Simulation summary

Nb5Si2As (I4/mcm), (102) facet by r²SCAN+rVV10 => specific surface energy 2.49 J m-2
Si7C (P-43m), (100) facet by r²SCAN+rVV10 => specific surface energy 1.48 J m-2
SmNi2Sn2 (P4/nmm), (103) facet, nonmagnetic calculation by r²SCAN => specific surface energy 1.19 J m-2
Ga4SbP3 (I-42m), (211) facet by r²SCAN+rVV10 => specific surface energy 0.97 J m-2
dysprosium diselenide (P4/nmm), (112) facet by r²SCAN+rVV10 (remark: perhaps lowered by a distortion) => specific surface energy 0.75 J m-2
La4Mg3O9 (Cc), (10-2) surface by r²SCAN (remark: perhaps lowered by a distortion) => specific surface energy 0.95 J m-2
Ta11RuSi24 (C2), (11-1) facet by PBEsol => specific surface energy 2.23 J m-2
Mg4As2S (I-42d), (310) facet by r²SCAN (remark: perhaps lowered by a distortion) => specific surface energy 0.64 J m-2
AlSiP3 (Pnma), (100) facet by r²SCAN => specific surface energy 0.92 J m-2
HfCu2Zn (Fm-3m), (110) surface by r²SCAN => specific surface energy 1.83 J m-2
SmRhBi (Pnma), (010) facet by r²SCAN => specific surface energy 0.97 J m-2
Ti2Co3Sn (P-3m1), (10-11) facet by r²SCAN => specific surface energy 2.50 J m-2